At the DFT-r2SCAN level, RhCu3Al4 intermetallic [P4/mmm] shows an avg. Bader vol. (Rh) of 22.6 Å^3, an avg. Bader vol. (Cu) of 17.8 Å^3 and an avg. Bader vol. (Al) of 7.0 Å^3.

At the r²SCAN+U level, Na5CoO4 [Pbca] shows an avg. Bader vol. (Na) of 9.0 Å^3, an avg. Bader vol. (Co) of 10.0 Å^3 and an avg. Bader vol. (O) of 20.0 Å^3.

At the DFT-r2SCAN level, the barium magnesium gallium silicide BaMgGa2Si [Imm2] shows an avg. Bader vol. (Ba) of 26.6 Å^3, an avg. Bader vol. (Mg) of 7.5 Å^3, an avg. Bader vol. (Ga) of 25.3 Å^3 and an avg. Bader vol. (Si) of 30.3 Å^3.

At the DFT-r2SCAN level, Bi5TiNbWO15 [C2] shows an avg. Bader vol. (Bi) of 18.2 Å^3, an avg. Bader vol. (Ti) of 7.2 Å^3, an avg. Bader vol. (Nb) of 9.2 Å^3, an avg. Bader vol. (W) of 8.9 Å^3 and an avg. Bader vol. (O) of 13.1 Å^3.

According to DFT-r2SCAN, V2CrNi6 intermetallic [C2/m] has an avg. Bader vol. (V) of 9.4 Å^3, an avg. Bader vol. (Cr) of 10.5 Å^3 and an avg. Bader vol. (Ni) of 11.9 Å^3.

At the DFT-r2SCAN level, ScMgZn2 intermetallic [Fm-3m] shows an avg. Bader vol. (Sc) of 12.3 Å^3, an avg. Bader vol. (Mg) of 6.2 Å^3 and an avg. Bader vol. (Zn) of 25.7 Å^3.

At the DFT-r2SCAN level, TiCr3Al2C2 [P3m1] shows an avg. Bader vol. (Ti) of 9.8 Å^3, an avg. Bader vol. (Cr) of 11.3 Å^3, an avg. Bader vol. (Al) of 15.5 Å^3 and an avg. Bader vol. (C) of 10.2 Å^3.

According to DFT-r2SCAN, RhIr2Pt intermetallic [Pmm2] has an avg. Bader vol. (Rh) of 13.2 Å^3, an avg. Bader vol. (Ir) of 14.5 Å^3 and an avg. Bader vol. (Pt) of 15.1 Å^3.

According to DFT-r2SCAN, the manganese zirconium sulfide MnZr2S4 [C2/m] has an avg. Bader vol. (Mn) of 11.2 Å^3, an avg. Bader vol. (Zr) of 13.1 Å^3 and an avg. Bader vol. (S) of 25.1 Å^3.

At the DFT-r2SCAN level, Dy5(BO3)2F9 [C2/c] shows an avg. Bader vol. (Dy) of 12.5 Å^3, an avg. Bader vol. (B) of 1.3 Å^3, an avg. Bader vol. (O) of 12.2 Å^3 and an avg. Bader vol. (F) of 12.4 Å^3.

At the DFT-r2SCAN level, MgRh4Sn6 [I-42m] shows an avg. Bader vol. (Mg) of 7.8 Å^3, an avg. Bader vol. (Rh) of 21.4 Å^3 and an avg. Bader vol. (Sn) of 22.6 Å^3.

At the DFT-r2SCAN level, the titanium tin oxide TiSnO4 [I4_1md] shows an avg. Bader vol. (Ti) of 6.9 Å^3, an avg. Bader vol. (Sn) of 9.8 Å^3 and an avg. Bader vol. (O) of 12.7 Å^3.

At the r²SCAN+rVV10 level, UTe2Cl2 [C2/m] shows an avg. Bader vol. (U) of 20.2 Å^3, an avg. Bader vol. (Te) of 38.5 Å^3 and an avg. Bader vol. (Cl) of 30.4 Å^3.

At the DFT-r2SCAN level, Y2AuGa intermetallic [Amm2] shows an avg. Bader vol. (Y) of 16.9 Å^3, an avg. Bader vol. (Au) of 32.9 Å^3 and an avg. Bader vol. (Ga) of 28.7 Å^3.

At the DFT-r2SCAN level, Pt5InSn intermetallic [P4/mmm] shows an avg. Bader vol. (Pt) of 18.9 Å^3, an avg. Bader vol. (In) of 12.7 Å^3 and an avg. Bader vol. (Sn) of 15.5 Å^3.

According to DFT-r2SCAN, La2Ag6Al9 [P6/mmm] has an avg. Bader vol. (La) of 22.8 Å^3, an avg. Bader vol. (Ag) of 25.1 Å^3 and an avg. Bader vol. (Al) of 17.1 Å^3.

At the DFT-r2SCAN level, FrPt(SO4)2 [P-1] shows an avg. Bader vol. (Fr) of 39.0 Å^3, an avg. Bader vol. (Pt) of 21.3 Å^3, an avg. Bader vol. (S) of 3.7 Å^3 and an avg. Bader vol. (O) of 16.2 Å^3.

At the DFT-r2SCAN level, ScZnIn intermetallic [P6_3/mmc] shows an avg. Bader vol. (Sc) of 13.0 Å^3, an avg. Bader vol. (Zn) of 19.7 Å^3 and an avg. Bader vol. (In) of 26.6 Å^3.

At the DFT-r2SCAN level, BaY(BO3)2 [C2/c] shows an avg. Bader vol. (Ba) of 23.8 Å^3, an avg. Bader vol. (Y) of 12.2 Å^3, an avg. Bader vol. (B) of 1.6 Å^3 and an avg. Bader vol. (O) of 15.8 Å^3.

According to r²SCAN+U, Cu2CoSiO5 [C2/m] has an avg. Bader vol. (Cu) of 11.5 Å^3, an avg. Bader vol. (Co) of 9.6 Å^3, an avg. Bader vol. (Si) of 2.9 Å^3 and an avg. Bader vol. (O) of 13.4 Å^3.

At the DFT-r2SCAN level, Zn4GaAl7 [P-3m1] shows an avg. Bader vol. (Zn) of 16.6 Å^3, an avg. Bader vol. (Ga) of 18.1 Å^3 and an avg. Bader vol. (Al) of 14.6 Å^3.

At the DFT-r2SCAN level, La2ScSn [P4/mmm] shows an avg. Bader vol. (La) of 28.3 Å^3, an avg. Bader vol. (Sc) of 18.7 Å^3 and an avg. Bader vol. (Sn) of 41.5 Å^3.

At the r²SCAN+rVV10 level, the barium cerium copper selenide Ba2CeCu2Se5 [C2/m] shows an avg. Bader vol. (Ba) of 26.6 Å^3, an avg. Bader vol. (Ce) of 19.3 Å^3, an avg. Bader vol. (Cu) of 14.5 Å^3 and an avg. Bader vol. (Se) of 31.5 Å^3.

At the r²SCAN+rVV10 level, the potassium radium bromide K6RaBr8 [Fm-3m] shows an avg. Bader vol. (K) of 22.4 Å^3, an avg. Bader vol. (Ra) of 32.0 Å^3 and an avg. Bader vol. (Br) of 48.2 Å^3.

At the r²SCAN+U level, Mg2Mn3O8 [R-3m] shows an avg. Bader vol. (Mg) of 5.0 Å^3, an avg. Bader vol. (Mn) of 6.6 Å^3 and an avg. Bader vol. (O) of 12.8 Å^3.

According to DFT-r2SCAN, Sc2CSe [P63/mmc] has an avg. Bader vol. (Sc) of 10.1 Å^3, an avg. Bader vol. (C) of 18.9 Å^3 and an avg. Bader vol. (Se) of 26.5 Å^3.

According to DFT-r2SCAN, Mg2PdAu6 intermetallic [C2/m] has an avg. Bader vol. (Mg) of 5.5 Å^3, an avg. Bader vol. (Pd) of 18.3 Å^3 and an avg. Bader vol. (Au) of 20.6 Å^3.

According to DFT-r2SCAN, the scandium chromium phosphide ScCr6P4 [P-6m2] has an avg. Bader vol. (Sc) of 10.8 Å^3, an avg. Bader vol. (Cr) of 11.0 Å^3 and an avg. Bader vol. (P) of 18.9 Å^3.

At the r²SCAN+U level, the rubidium iron fluoride Rb4Fe3F12 [C2/m] shows an avg. Bader vol. (Rb) of 22.7 Å^3, an avg. Bader vol. (Fe) of 8.2 Å^3 and an avg. Bader vol. (F) of 14.2 Å^3.

According to r²SCAN+rVV10, Cd3Tl2Sb3 [C2/m] has an avg. Bader vol. (Cd) of 23.4 Å^3, an avg. Bader vol. (Tl) of 29.9 Å^3 and an avg. Bader vol. (Sb) of 34.5 Å^3.

At the DFT-r2SCAN level, Au4Ga2Sn5 intermetallic [C2/m] shows an avg. Bader vol. (Au) of 25.1 Å^3, an avg. Bader vol. (Ga) of 16.4 Å^3 and an avg. Bader vol. (Sn) of 23.0 Å^3.

At the DFT-r2SCAN level, the tungsten ruthenium boride W2RuB2 [P4/mnc] shows an avg. Bader vol. (W) of 12.4 Å^3, an avg. Bader vol. (Ru) of 13.8 Å^3 and an avg. Bader vol. (B) of 8.3 Å^3.